Calculated properties

reaction Ta(N(CH3)2)(NH3)* → Ta(HN(CH3)2)(NH2)* on N-terminated ε-TaN(10-11); harmonic transition-state theory on optB88-vdW//rev-vdW-DF2 (remark: the same calculation in rev-vdW-DF2 missed its lab check on barriers); log10 of the forward rate constant in s⁻¹ at 200 °C 3.5; log10 of the forward rate constant in s⁻¹ at 300 °C 5.1; log10 of the forward rate constant in s⁻¹ at 400 °C 6.2; lg(k_rev/s⁻¹) at 300 °C 4.2
the reaction CH3C* → CH2C* + H* on Si-terminated IrSi(011) (axes b < a < c); harmonic transition-state theory on rev-vdW-DF2 (remark: this method missed its lab check on barriers); log10 of the forward rate constant in s⁻¹ at 200 °C 5.9; log10 of the forward rate constant in s⁻¹ at 300 °C 6.9; log10 of the forward rate constant in s⁻¹ at 400 °C 7.7; log10 of the reverse rate constant in s⁻¹ at 300 °C, per site at unit coverages 6.8